| Compound | Case | Theory | Remark | E_vac − EF [eV] |
|---|---|---|---|---|
| WReSe4 | sheet, +2.4% biaxial strain in its plane | r2SCAN+rVV10 | - | 5.04 |
| WPtS4 | isolated sheet | DFT (PBE) | doubtful | 4.78 |
| tungsten(IV) sulfide | isolated sheet, ε = +6% along the shortest lattice translation, zero transverse strain | DFT (PBE) | - | 5.78 |
| Mo2Ta2Se3Te5 | isolated sheet, in the Mo2V2Se3Te5 lattice | DFT (PBEsol) | doubtful | 4.62 |
| ZrTiP2Br2 | isolated sheet | DFT-LDA | - | 5.35 |
| CaSnSe2Te | isolated sheet | r2SCAN meta-GGA | doubtful | 5.46 |
| Zr2SSe2Te | sheet, +2% biaxial strain in its plane | DFT (PBEsol) | - | 5.13 |
| WZrS4 | isolated sheet, uniaxially strained in-plane by -0.5%, normal to a shortest lattice vector | DFT (PBE) | - | 6.05 |